When C_{O}–Cl_{O} in monoclinic Ga2O3 (charge state +1, at the O site coordinated by 3 Ga at 1.84–1.94 Å) is calculated with r2SCAN meta-GGA, the net atomic charge from Bader analysis for one Ga atom 3.0 Å from the center of the defect is 1.86 e, the net atomic charge from Bader analysis for one O atom 3.0 Å from the center of the defect is -1.15 e, the net atomic charge from Bader analysis for one Ga atom 3.2 Å from the center of the defect is 1.71 e, the net atomic charge from Bader analysis for one O atom 3.2 Å from the center of the defect is -1.31 e, the net atomic charge from Bader analysis for one Ga atom 3.4 Å from the center of the defect is 1.89 e and the net atomic charge from Bader analysis for one O atom 3.6 Å from the center of the defect is -1.28 e.
When a surface Ga atom (bonded to 3 O, and to N of the adsorbate; 1.9 Å below the adsorbate-free surface's top heavy atom) beside reacted ZrCp(NMe2)3 (split into C9H17N2Zr (on O and Zn) and C2H6N (on Ga)) on InGaZnO4 (amorphous, bare surface) (coverage 0.86 × 10¹⁴ cm⁻²) is calculated with r²SCAN on r²SCAN+rVV10 geometries (remark: one small patch, and a learned potential made the glass; other products may be lower), the Bader charge on Ga in the ground state is 1.80 e and the Bader charge of Ga with the core hole (hole charge included) is 2.17 e.
When Al_{Ga}–F_{i} in hexagonal GaN (q = +1) is calculated with r2SCAN meta-GGA, the mean Bader charge on 2 Ga atoms at 3.3 Å from the defect centre is 1.62 e, the net atomic charge from Bader analysis for one N atom 3.3 Å from the center of the defect is -1.71 e, the net atomic charge from Bader analysis for one Ga atom 3.4 Å from the center of the defect is 1.61 e, the mean Bader charge on 2 N atoms at 3.5 Å from the defect centre is -1.60 e, the mean Bader charge on 2 Ga atoms at 3.5 Å from the defect centre is 1.60 e and the net atomic charge from Bader analysis for one Ga atom 5.3 Å from the center of the defect is 1.61 e.
We ran r2SCAN meta-GGA on an extra Ga atom in amorphous TaN (relaxed from the largest voids, mean over sites) (remark: a learned potential made the glass) and found that its atoms-in-molecules (AIM) charge on Ga at the saddle of the easiest diffusion jump is 0.40 e, its Bader atomic volume of Ga at the saddle point of the lowest-barrier jump is 14.2 Å3, its on-site magnetic moment of gallium at the saddle point of the lowest-activation-energy hop is 0.0 μB and its d_min(Ga–X), X = any atom, at the lowest-energy-barrier saddle point is 2.00 Å.
We ran r2SCAN meta-GGA on a vacancy of As next to interstitial H in CuAu-I ordered InGaAs2 (P-4m2) (In and Ga in alternate (001) planes (the real alloy is mostly random), charge 0) (remark: the vacancy's electrons may be shared out unevenly) and found that its net atomic charge from Bader analysis for one Ga atom 2.1 Å from the center of the defect is 0.73 e, its mean Bader charge on 2 In atoms at 2.4 Å from the defect centre is 0.55 e, its net atomic charge from Bader analysis for one Ga atom 3.3 Å from the center of the defect is 0.61 e, its mean Bader charge on 2 As atoms at 3.7 Å from the defect centre is -0.70 e, its net atomic charge from Bader analysis for one As atom 3.8 Å from the center of the defect is -0.70 e and its mean Bader charge on 2 As atoms at 3.9 Å from the defect centre is -0.67 e.
We ran r²SCAN+rVV10 on an isolated Ga atom on suspended single-layer h-BN containing a hexavacancy (one hexagonal ring removed) (where the adatom comes to rest) and found that its net atomic charge of Ga from Bader analysis is 0.81 e, its Ga magnetic moment (Hirshfeld) is 0.23 μB, its M_tot is 1 μB, its shortest Ga-N distance is 1.90 Å and its shortest Ga-B distance is 2.22 Å.
When Ga replacing Si at the coherent twin interface with (111) twin plane in Si (#227) (q = -1) is calculated with r²SCAN (VASP), the QTAIM charge of Ga in the site adjacent to the fault plane is 0.1 e, the minimum Ga–Si separation for the site nearest the fault plane is 2.378 Å, the distance of the Ga atom from its nominal position when occupying the site nearest the fault plane is 0.00 Å, the Q_Bader(Ga), far from the fault is 0.1 e, the smallest gallium–silicon separation well away from the fault is 2.376 Å and the Ga off-site displacement (far from the fault plane) is 0.00 Å.
We ran r²SCAN on r²SCAN+rVV10 geometries on a Ga atom (bonded to 3 C, and to O of the surface) of intact adsorbed GaMe3 on am-Al2O3 with a surface F concentration of 7.2 at./nm² (coverage 0.90 × 10¹⁴ cm⁻²) (remark: one small patch, and a learned potential made the glass; the surface is metastable, as it has a lower form; at best metastable, as a reacted form is lower; a bond of the surface opens) and found that its Bader charge on Ga in the ground state is 1.33 e, its Bader charge of Ga with the core hole (hole charge included) is 1.60 e and its adsorbate Bader electron gain in the core-hole state (overstates charge transfer) is 0.15.
When B on As's site in zinc-blende GaAs (F-43m) (charge -2, atom: Ga with 1 B at 2.08 Å and 3 As at 2.53 Å, 2.1 Å from the defect) is calculated with r2SCAN meta-GGA, the ground-state Bader charge of Ga is 0.60 e and the Bader charge difference Δq of Ga (defective minus pristine crystal) is -0.07 e.
When a Ga atom (in CH3Ga; bonded to C, and to 2 Ru of the surface) of reacted GaMe3 (split into CH3Ga (on Ru), CH3 (on Ru) and CH3 (on Al and Ru)) on RuAl(110) (clean surface) (coverage 1.00 × 10¹⁴ cm⁻²) is calculated with r²SCAN on r²SCAN+rVV10 geometries (remark: other products may be lower), the Bader charge on Ga in the ground state is 0.59 e, the Bader charge of Ga with the core hole (hole charge included) is 0.44 e and the adsorbate Bader electron gain in the core-hole state (overstates charge transfer) is 1.10.
We ran r²SCAN+rVV10 on lone gallium atom on a free-standing one-layer 1H-MoSe2 membrane with one vacant Se column (two Se atoms missing) (where the adatom comes to rest) and found that its net atomic charge of Ga from Bader analysis is 0.36 e, its Ga magnetic moment (Hirshfeld) is 0.02 μB, its M_tot is 1 μB and its shortest Ga-Mo distance is 3.09 Å.
We ran r²SCAN+rVV10 on one Ga atom on free-standing monolayer GaSe with one Se vacancy in the upper face (where it lands from below) and found that its net atomic charge of Ga from Bader analysis is 0.60 e, its Ga magnetic moment (Hirshfeld) is 0.01 μB, its M_tot is 1 μB and its shortest Ga-Se distance is 2.82 Å.
When a Ga atom (bonded to 3 O of the surface) of the adsorbed product of the step O-H* + (O)2GaEt* → (O)3Ga* + C2H6 (earlier: GaEt3 binds at O-H and loses Et as C2H6, then the grafted group loses Et as C2H6 to another O-H) on amorphous SiO2 with 4.1 OH per nm² (coverage 0.69 per nm²) is calculated with r²SCAN on r²SCAN+rVV10 geometries (remark: one small patch, and a learned potential made the glass; the surface is metastable, as it has a lower form; the product may have lower forms), the Bader charge on Ga in the ground state is 1.90 e, the Bader charge of Ga with the core hole (hole charge included) is 2.29 e and the adsorbate Bader electron gain in the core-hole state (overstates charge transfer) is 0.61.
When an added gallium atom in amorphous silicon oxycarbide with 9% C and no H (charge state +1, ground-state site in each structural model, averaged over models) is calculated with r2SCAN meta-GGA (remark: the glass is a bond-switching model), the net atomic charge of Ga from Bader analysis is 0.88 e and the M_tot is 0 μB.
When a Ga atom (in C2H6Ga; bonded to 2 C, and to Ge of the surface) of reacted GaMe3 (split into C2H6Ga (on Ge) and CH3 (on Ge)) on p(2×2) asymmetric-dimer reconstruction of clean Ge(100) (coverage 0.78 × 10¹⁴ cm⁻²) is calculated with r²SCAN on r²SCAN+rVV10 geometries (remark: other products may be lower), the Bader charge on Ga in the ground state is 0.98 e, the Bader charge of Ga with the core hole (hole charge included) is 0.99 e and the adsorbate Bader electron gain in the core-hole state (overstates charge transfer) is 0.66.
When P on Ga's site in zinc-blende GaP (F-43m) (charge +2, atom: Ga with 4 P at 2.34 to 2.44 Å, 3.9 Å from the defect) is calculated with r2SCAN meta-GGA, the ground-state Bader charge of Ga is 0.80 e and the Bader charge difference Δq of Ga (defective minus pristine crystal) is 0.00 e.